Computed values

With GGA-PBEsol, we obtain for a lone Au adatom at a step of Rh(100) whose edge runs along a close-packed row (remark: the same calculation in r2SCAN+rVV10 missed its lab check on barriers) a hopping barrier on the upper terrace of 0.656 eV, a hopping barrier along the step's foot of 0.418 eV, a barrier for descending the step by a hop, from its upper edge of 0.797 eV and a Ehrlich-Schwoebel barrier by a hop (descent saddle less terrace saddle) of 0.142 eV.